DFT results

compound, system, theory, remark, common logarithm of the uptake-rate ratio hydroxylated SiGe/Si3N4 at 250 °C, common logarithm of the uptake-rate ratio hydroxylated SiGe/Si3N4 at 400 °C, common logarithm of the uptake-rate ratio hydroxylated SiGe/Si3N4 at 550 °C
"Si0.5Ge0.5(100), with OH on each dimer's Si and H on its Ge, on alternate sides of the row versus amorphous Si3N4 with 4.3 NH2 and 4.3 NH per nm²", "initial uptake of MoF6 with no inhibitor, precursor at 10 Pa", transition-state theory on HSE06-D3(BJ)//r2SCAN+rVV10 (no better than guessing on published processes), "r2SCAN+rVV10 missed its lab check on sticking probabilities; first steps on ideal surfaces, not a film's selectivity; one patch of a glass that a learned potential made; the slab has a lower form; this approach missed its lab check on selectivity", 0.7, 1.6, 2.0